At the r2SCAN level, Au5 Ta1 (space group Amm2) shows a DOS near E<sub>F</sub> (about ±0.4 eV) of 0.485 states/eV per atom.
According to optB88-vdW, a neutral C vacancy in C1 Mo1 N2 Nb2 (space group P3m1) (cell size N<sub>atoms</sub> = 24) has a DOS near E<sub>F</sub> (about ±0.4 eV) of 0.398 states/eV per atom.
According to AM05, a neutral N vacancy (next to 3 Mo and 3 Nb) in ZrNb2MoN4 (space group P3m1) (32-atom cell) has a DOS near E<sub>F</sub> (about ±0.4 eV) of 0.436 states/eV per atom.
At the r²SCAN+SOC level, N1 Ti3 Zn3 (space group Fd-3m) shows a DOS near E<sub>F</sub> (about ±0.4 eV) of 0.683 states/eV per atom.
At the OFR2 level, P on the S site (site 2 of 2) in Al1 S3 Y4 (space group Cmmm) (1 in every 12 substituted) shows a DOS near E<sub>F</sub> (about ±0.4 eV) of 0.347 states/eV per atom.
According to PBEsol, Cd on the Au site (next to 4 Al, 1 Au and 5 Mn) in Al1 Au3 Mn2 (space group P4mm) (1 in every 12 substituted) has a DOS near E<sub>F</sub> (about ±0.4 eV) of 0.579 states/eV per atom, a DOS spin polarization near E<sub>F</sub> of -45.04 %, a total magnetic moment per cell of 31.3 Bohr magnetons and a highest spin magnetic moment among all atomic sites of 3.920 Bohr magnetons.
According to PBEsol, Sr on the Ca site in Au1 Ca1 In2 (space group Cmcm) (1 in every 8 substituted) has a DOS near E<sub>F</sub> (about ±0.4 eV) of 0.330 states/eV per atom.
According to PBEsol, N2 Ti1 Zr1 (space group P4mm) has a DOS near E<sub>F</sub> (about ±0.4 eV) of 0.395 states/eV per atom.
At the PBEsol level, Mo on the Sc site (8-fold site) in Ge3 Sc5 (space group P6<sub>3</sub>/mcm) (1 in every 20 substituted) shows a DOS near E<sub>F</sub> (about ±0.4 eV) of 0.687 states/eV per atom.
At the PBEsol level, Pt on the Ni site (next to 1 Ge, 3 Ni, 6 Ru and 4 Si) in Ge2 Ni5 Ru2 Si2 (space group P3m1) (1 in every 15 substituted) shows a DOS near E<sub>F</sub> (about ±0.4 eV) of 0.606 states/eV per atom.
According to vdW-DF3-opt2, Mo1 V9 W1 (space group Cm) has a DOS near E<sub>F</sub> (about ±0.4 eV) of 1.364 states/eV per atom and a mixing energy relative to V<sub>9</sub>Mo<sub>2</sub> and V<sub>9</sub>W<sub>2</sub> in the C2/m structure of 0.655 meV per atom.
According to HSE06, Cl on the B site in B2 Fe1 Mn1 Sc1 (space group I-4m2) (25% Cl substitution) has a DOS near E<sub>F</sub> (about ±0.4 eV) of 0.282 states/eV per atom, a DOS spin polarization near E<sub>F</sub> of 13.44 %, a total magnetic moment per cell of 8.652 Bohr magnetons and a highest spin magnetic moment among all atomic sites of 2.762 Bohr magnetons.